First-principles data

interstitial O near the interface of SiO2 on the polar faces of 4H-SiC, 0.3 Å into the 4H-SiC from interface 1, the Si face, (0001), of 4H-SiC against SiO2, bonded to 1 C + 1 Si at charge 0, bonded to 2 Si at charge -2
functional: hybrid DFT (HSE06)
remark: one site in one model; one charge is only metastable; its rebonding leaves an atom further out short of a bond; this method missed its lab check; includes rebonding
vertical charge transition level (charge -1 to 0) above the valence-band maximum of 4H-SiC: 0.07 eV
E_relax after vertical transition (-1 → 0): 3.29 eV
mass-weighted displacement ΔQ between charge states 0 and -1: 10.1 amu^½ Å